Simulation summary

With HSE06, we obtain for a neutral Zr-on-Mg antisite in MgZrPdZn (F-43m) (32-atom cell, from the pure elements) (remark: doubtful: it includes the strain energy of another functional's geometry) a defect formation enthalpy ΔH_f of 0.63 eV. Calculations on a neutral nitrogen-site vacancy (V_N) (next to 1 Ga and 5 Sc) in ordered Sc₀.₇₅Ga₀.₂₅N (Cmmm) (32-atom cell, chemical potentials of the pure elements) with HSE06 (remark: doubtful: it includes the strain energy of another functional's geometry) yield a defect formation enthalpy ΔH_f of 3.87 eV. With PBEsol, we obtain for a neutral oxygen-site vacancy (V_O) (next to 2 Ru) in Ba₃CaRu₂O₉ (P6₃/mmc) (30-atom cell, chemical potentials of the pure elements) (remark: not the ground state; doubtful) a defect formation enthalpy ΔH_f of 3.25 eV. With r²SCAN+D3(BJ), we obtain for a neutral tellurium-site vacancy (V_Te) (site 2 of 4) in HfSnS₂Te₂ (P3m1) (36-atom cell, chemical potentials of the pure elements) (remark: doubtful) a defect formation enthalpy ΔH_f of 3.16 eV. Calculations on a neutral Sb-on-Al antisite in InGa2AlSb4 (I-4) (32-atom cell, from the pure elements) with r²SCAN yield a defect formation enthalpy ΔH_f of 2.01 eV. With r²SCAN+D3(BJ), we obtain for a neutral selenium-site vacancy (V_Se) (site 4 of 5) in ordered In₀.₇₅Ga₀.₂₅Te₀.₃₇₅Se₀.₆₂₅ (P3m1) (48-atom cell, chemical potentials of the pure elements) a defect formation enthalpy ΔH_f of 2.81 eV. With PBEsol, we obtain for a neutral native bismuth interstitial (Biᵢ) in Cs₄Ag₂PBi (Amm2) (32-atom cell, chemical potentials of the pure elements) (remark: doubtful) a defect formation enthalpy ΔH_f of 1.15 eV. Calculations on a neutral selenium-site vacancy (V_Se) (site 1 of 3) in ordered MoS₀.₅Se₀.₇₅Te₀.₇₅ (P1) (24-atom cell, chemical potentials of the pure elements) with HSE06 (remark: doubtful: it includes the strain energy of another functional's geometry) yield a defect formation enthalpy ΔH_f of 3.10 eV. Calculations on a neutral native tantalum interstitial (Taᵢ) in Ta₂O₅ (Cmmm) (28-atom host supercell, Ta-rich regime) with PBEsol yield a defect formation enthalpy ΔH_f of 2.75 eV. With r²SCAN, we obtain for a neutral iridium-site vacancy (V_Ir) in Cr₅Ir (P4/mmm) (24-atom host supercell, Cr-rich regime) (remark: doubtful) a defect formation enthalpy ΔH_f of 1.65 eV. With LDA, we obtain for a neutral aluminum-site vacancy (V_Al) in Ti₃Cu₂Al (P4/mmm) (24-atom cell, chemical potentials of the pure elements) (remark: doubtful: it includes the strain energy of another functional's geometry) a defect formation enthalpy ΔH_f of 3.52 eV. With TM, we obtain for a neutral germanium-site vacancy (V_Ge) (next to 2 Ge, 2 Ir and 4 Ni) in IrNiGe₂ (Pmc2₁) (32-atom cell, chemical potentials of the pure elements) (remark: doubtful: it includes the strain energy of another functional's geometry) a defect formation enthalpy ΔH_f of 3.44 eV. Calculations on a neutral iridium-on-scandium antisite defect (Ir_Sc) (11-fold site) in Sc₄IrCo₂ (R-3m) (28-atom cell, chemical potentials of the pure elements) with r²SCAN yield a defect formation enthalpy ΔH_f of 0.04 eV. With MACE-MPA-0 (machine-learned potential), we obtain for a neutral Nb vacancy (next to 3 Mo, 6 Nb, 1 Ta and 4 W) in TaNb3W3Mo (R3m) (32-atom cell, from the pure elements) a defect formation enthalpy ΔH_f of 3.72 eV. Calculations on a neutral native arsenic interstitial (Asᵢ) in HfAsO₄F (C2/m) (28-atom cell, chemical potentials of the pure elements) with HSE06 (remark: doubtful) yield a defect formation enthalpy ΔH_f of 2.80 eV. Calculations on a neutral carbon-site vacancy (v_C) (site 2 of 2) in V₈GaC₄ (P-1) (26-atom cell, chemical potentials of the pure elements) with PBEsol yield a defect formation enthalpy ΔH_f of 2.51 eV.